DFT results

SiH3I in Pmn21, at 1.5 GPa
functional: DFT (LDA)
lowest optical phonon at the zone centre (negative if imaginary): 56.28 cm⁻¹

orthorhombic ordered CaCd$_{0.5}$Zn$_{0.5}$Se$_2$ in Amm2, #38
functional: r2SCAN+D4
hole mass (harmonic mean over directions): 1.581 m_e

tetragonal AlCdPt$_2$ in P4/mmm, #123
functional: DFT-PBEsol
volume: 15.4 Å³ per atom

wurtzite boron phosphide, under biaxial strain of +2.25% in the (11-20) plane
functional: PET-OMAD-S (machine-learned potential)
lowest optical phonon at the zone centre (negative if imaginary): 196.1 cm⁻¹